Computed values

formula	space group	system	method	remark	result
CH3C* dissociation into CH3* and C* on Ni/Si-terminated NiSi(010), cell axes b < a < c	-	-	optB88-vdW//rev-vdW-DF2	the same calculation in rev-vdW-DF2 missed its lab check; the barrier may be too low, as DFT didn't follow the whole path	reaction barrier measured from the adsorbed reactant 1.36 eV
ZrO2 in the tetragonal P42/nmc structure with Se substituted on 6.25% of the anion sites	-	stress-free, Zr32O60Se4 cell	HSE06 on r²SCAN+rVV10 geometries	not checked against measurements; the tetragonal cell is distorted, and is tetragonal only on average	calculated bandgap (counting any defect levels) 3.1 eV
monoclinic hafnium oxide	-	complex formed by hafnium-site tungsten and a missing oxygen atom, on the O site with 4 Hf neighbours at a mean 2.20 Å, net spin 1 μB at charge +1 and 2 μB at charge 0	DFT (r2SCAN)	such values missed their lab check	Franck–Condon shift dFC in charge state +1, from the geometry of charge state 0 0.80 eV; Huang–Rhys factor for lattice relaxation after the charge-state change 0 → +1, evaluated in charge state +1 18; 1D effective phonon energy ħΩ, charge +1, +1/0 CCD 35 meV; Franck–Condon shift dFC in charge state 0, from the geometry of charge state +1 0.80 eV; Huang–Rhys factor for lattice relaxation after the charge-state change +1 → 0, evaluated in charge state 0 19; 1D effective phonon energy ħΩ, charge 0, +1/0 CCD 34 meV
Mg_n cluster (n = 2) on a 4H-SiC(0001) slab with all top Si atoms singly H-terminated	-	lowest flat-lying form	r²SCAN+rVV10	-	shortest Mg-Mg distance in the cluster 3.44 angstrom; shortest distance to a surface H atom 3.27 angstrom; cluster net charge from Bader analysis 0.10 e; cluster net spin magnetic moment from Hirshfeld analysis 0.0 μ_B; adhesion energy relative to the free cluster frozen in its supported geometry (positive = bound) 0.24 eV
a-InZnO (In:Zn = 2:1)	-	O atom (bonded to 1 In and 3 Zn at 1.96 to 2.12 Å) (the higher in coupling of 2 such), defect-free, quenched sample 7	r²SCAN with semicore states	such values missed their lab check; a learned potential made the glass; the sign means little, as η is near 1	¹⁷O C_Q 2.42 MHz
amorphous In-Ga-Zn oxide (In:Ga:Zn = 1:3:2)	-	O atom (bonded to 2 In and 2 Ga; 3.18 Å from the defect) at an O vacancy holding one H (charge +1; as H on metal; the missing O was bonded to 2 Ga and 1 Zn; nearest metals Ga at 1.8 Å, Ga at 1.9 Å, Zn at 2.2 Å, Ga at 2.9 Å and Zn at 3.4 Å)	LAK on r²SCAN geometries	such values missed their lab check; a learned potential made the glass	¹⁷O C_Q -3.29 MHz
β-Ga2O3	C2/m	S on O's site next to interstitial H, on the O site with 3 Ga neighbours at a mean 1.91 Å, net spin 1 μB at charge +2 and 0 μB at charge +1	DD-r²SCAN	one charge is never the lowest (negative U); the pair isn't bound at some charges; the host also self-traps holes; such barriers missed their lab check, and real ones can be far lower	classical hole-capture energy barrier from the crossing of the configuration-coordinate curves, initial charge +1 0.05 eV; activation barrier for capture of a hole at charge +1, Marcus model 0.03 eV
amorphous InGaZnO4 with 6.9 OH per nm²	-	Sn atom (in C2H7O3Sn; bonded to 3 O, and to 2 O of the surface) of the adsorbed product of the step O-Sn(OMe)3* + H2O → O-Sn(OH)(OMe)2* + MeOH (earlier: Sn(OMe)4 monomer binds at O-H and loses OMe as MeOH), coverage 0.86 per nm²	r²SCAN+rVV10	one small patch, and a learned potential made the glass; the surface is metastable, as it has a lower form; the product may have lower forms	smallest bonded Sn–O distance 1.95 angstrom; Sn-O bond length (max) 2.09 angstrom; length of the shortest bond from tin to surface oxygen 1.99 angstrom; maximum Sn–O bond distance to the substrate 2.05 angstrom; z − z(top heavy atom of the adsorbate-free surface) 0.7 angstrom
bilayer of GaSe-type Ga2SSe (S-Ga-Ga-Se from the bottom) on GaSe with its upper layer shifted 7/12 of the cell's long diagonal from AbbA AbbA stacking	-	sites lettered from the bottom, anions in capitals, strained to a common lattice, AbbA BccB is at 1/3	r²SCAN+rVV10	not checked against measurements	ΔE vs. AbbA BccB stacking 9.27 meV per unit cell; interlayer spacing d (between the facing atomic planes) 3.303 angstrom; dipole potential step (upper vacuum relative to lower vacuum) 216.1 mV
Ga at the As site near the cation-terminated In0.5Ga0.5As(001) interface with Al2O3 on top	-	0.7 Å into the In0.5Ga0.5As from interface 2, the lower cation-terminated (001) face of In0.5Ga0.5As against Al2O3, at a site bonded to 2 Ga + 2 In	TASK	one site in one model; includes a wider rearrangement of the stack; the defect moves or rebonds away from this site; not converged with the cell's size; its depth differs with its charge; the same calculation in HSE06 missed its lab check	U_eff = E(q+1) + E(q−1) − 2E(q) at q = 0 0.65 eV
regular Si-Si bond with added H and OH near the interface of SiO2 on Si(001) (model 3)	-	1.6 Å into the Si from interface 1	DFT (r2SCAN)	one site in one model; a lower structure may be missing; its depth differs with its charge; not checked against measurements	binding energy (positive if bound) relative to a free H atom and a free OH radical (charge 0 before and after) 5.60 eV; binding energy (positive if bound) relative to a free H atom and a free OH radical (Fermi level at the VBM of Si) 5.60 eV; binding energy (positive if bound) relative to a free H atom and a free OH radical (Fermi level at mid-gap of Si) 5.60 eV; binding energy (positive if bound) relative to a free H atom and a free OH radical (Fermi level at the CBM of Si) 5.60 eV
Ge migration along the fcc Ir Σ11 (113)[1-10] symmetric tilt GB	-	-	RPBE	the same calculation in r2SCAN missed its lab check	segregation energy relative to the most stable site in bulk Ir (negative = favourable) -0.53 eV